Calculated properties

Within hybrid DFT (HSE06), a (001) film of SrCa4Au2 (about 8 Å thick (on the ordered crystal's own axes), with Y for the outermost Ca) is found to have a theoretical E_gap of 0.00 eV.
Within hybrid DFT (HSE06), an Al₄CaPt(110) slab (space group Cmcm) (film 4.0 angstroms in thickness) is found to have a theoretical E_gap of 0.00 eV.
Cu₄Lu₂O₄S₃Sc₂Se (space group I4mm) was studied in hybrid DFT (HSE06), where its theoretical E_gap equals 2.52 eV.
Within hybrid DFT (HSE06), a two-dimensional structure of ClCrS (space group Pmmn) (2 layers thick) is found to have a theoretical E_gap of 1.83 eV.
an Al₂NiTa(110) slab (space group P4/mmm) (film 10.0 angstroms in thickness) was studied in vdW-DF-C09, where its theoretical E_gap equals 0.00 eV.
The (100) surface of Pt3Cu4 (space group I4/mmm) (4.1 Å film) was studied in hybrid DFT (HSE06), where its theoretical E_gap equals 0.00 eV.
an As₄Ga₄InN(010) slab (space group Cm) (film 5.9 angstroms in thickness) was studied in HISS+SOC, where its theoretical E_gap equals 1.49 eV.
Within DFT (PBEsol), an AlAu₅(10-10) slab (space group P-62m) (film 4.3 angstroms in thickness) is found to have a theoretical E_gap of 0.00 eV.
CdHg₄Se₅ (space group I-4) was studied in Hartree-Fock, where its theoretical E_gap equals 5.90 eV.
A (010)-oriented slab of C₂NTe₃Y₆ (~11 Å slab cut parallel to {11-20} of the hexagonal parent structure, with S occupying the outermost Te sites) was studied in hybrid DFT (HSE06), where its theoretical E_gap equals 0.00 eV.
A two-dimensional structure of At₂Pb (space group R-3m) (2 layers thick) was studied in hybrid DFT (HSE06), where its theoretical E_gap equals 2.50 eV.
an AgBaF₆(010) slab (space group C2/m) (film 7.7 angstroms in thickness) was studied in hybrid DFT (HSE06), where its theoretical E_gap equals 0.00 eV.